{"compound": "freestanding (100)-oriented rutile TiO2 (P42/mnm) film 6 cation layers thick", "system": "2×2 in-plane cell, uptake of 1 H2O per face per 54 Å²", "method": "r2SCAN on r2SCAN+rVV10 geometries", "remark": "not checked against measurements; sensitive to the arrangement of H", "absolute value of the vacuum-level discontinuity across the film [eV]": 0.01}
{"compound": "unsupported (100) nanosheet comprising 6 cationic layers of orthorhombic Pbcn-ZrO2", "system": "indexed with a = 5.0 Å, b = 5.6 Å, c = 5.2 Å, coverage of 2 H2O per 29 Å² on each surface", "method": "LDA on r2SCAN+rVV10 geometries", "remark": "not checked against measurements; the Pbcn crystal isn't quite a minimum; sensitive to the arrangement of H", "absolute value of the vacuum-level discontinuity across the film [eV]": 0.00}
{"compound": "isolated slab with 8 metal-atom layers built from bulk P21/c HfO2 in the (110) orientation", "system": "H2O adsorbed on both faces, 3 per 38 Å² on each", "method": "r2SCAN+rVV10", "remark": "not checked against measurements; sensitive to the arrangement of H", "absolute value of the vacuum-level discontinuity across the film [eV]": 0.01, "Δ(E_vac − E_VBM) relative to the bare film (bulk VBM, mean of the two faces) [eV]": -0.06}
{"compound": "isolated slab with 5 metal-atom layers built from bulk P21/c Hf0.5Zr0.5O2 in the (-111) orientation", "system": "Hf and Zr on alternating planes, each surface covered with 3 H2O per 44 Å² cell", "method": "r2SCAN on r2SCAN+rVV10 geometries", "remark": "not checked against measurements; sensitive to the arrangement of H", "absolute value of the vacuum-level discontinuity across the film [eV]": 0.01}
{"compound": "unsupported ultrathin film of alpha-phase Al2O3 (corundum, R-3c) consisting of 12 cation layers parallel to (10-10)", "system": "indexed with a = 4.8 Å, b = 4.8 Å, c = 13.0 Å, coverage of 3 HCl per 62 Å² on each surface", "method": "r2SCAN on r2SCAN+rVV10 geometries", "remark": "not checked against measurements; sensitive to the arrangement of H", "absolute value of the vacuum-level discontinuity across the film [eV]": 0.00}